formula, space group, case, functional, density of states N(E) averaged over approximately E_F ± 0.2 eV [states/eV per atom]
SnCuAg2, P2_1/m, -, DFT-PBEsol, 0.248
ordered W0.4Mo0.6, C2/m, "(100) surface plane, slab thickness = 19.2 Å", DFT-PBEsol, 0.682